Within RPBE ΔSCF on r2SCAN+rVV10 geometries, an I atom (bonded to Ti, and to 2 Rh of the surface) of intact adsorbed TiI4 on pristine Rh(111) (adsorbed at a surface density of 1.01 × 10¹⁴ per cm²) (remark: not checked against measurements; partly dissociated, with a bond stretched by over 18%; at best metastable, as a reacted form is lower) is found to have a core-level I 3d5/2 binding-energy shift (relative to I bonded to Ti in gaseous titanium tetraiodide, after adding the adsorbate-free surface's work function) of -1.24 eV.
Sn on Al's site in InAl3P4 (P-43m) (an ordered alloy) was studied in r2SCAN with HSE06 band edges (remark: a further charge may be stable; this method missed its lab check), where its maximum stable charge state equals 1 e and its lowest stable defect charge state equals 0.00 e.
The band of the antisymmetric deformation of CH3 bonded to Si (6 modes per cell) at the reacting site after the step N-H* + SiMe3(NMe2) → N-SiMe3* + HNMe2 on saturated GaN(101̄0) with one Ga–NH₂ bond per topmost Ga and one N–H bond per topmost N (supercell cross-section 1.0 nm²) was studied in DFT (PBEsol) (remark: not checked against measurements; another conformer than in r2SCAN+rVV10; the product may have lower forms), where its infrared band strength per cell for out-of-plane polarisation equals 5.0 km/mol.
The reaction Cu* + MoF6(g) → [1 Mo in Cu's place, with 5 F adsorbed]* + CuF(g) at a top Cu atom (originally bonded to 1 O) on pristine Cu₂O(111) surface (1.24 nm^2 surface supercell) was studied in rev-vdW-DF2//r2SCAN+rVV10 (remark: not checked against measurements; another spin state is close in energy; its electronic state is in doubt; the new atom lies far from the old one's site), where its ΔE_conv equals 1.12 eV.